Computed values

Calculations on rock salt ZnO with Na on 16.7% of the cation sites and Y on 16.7% of the cation sites (stress-free, one quasi-random Zn32Na8Y8O48 cell) with r2SCAN+rVV10 yield an effective coordination number of Zn of 5.3, a mean bond length of Zn of 2.129 Å, an effective coordination number of Y of 5.9, a mean bond length of Y of 2.243 Å, an effective coordination number of Na of 5.7 and a mean bond length of Na of 2.303 Å.

With r2SCAN+rVV10, we obtain for a coherent, periodic multilayer of rock-salt-type MgO and ZnO with layers parallel to (110) (2 and 2 cation planes in turn, stress-free, space group Pmmn) (remark: not checked against measurements) an effective coordination number of Zn of 6, a largest displacement of Zn from its ideal site of 0.01 Å and a largest displacement of O from its ideal site of 0.04 Å.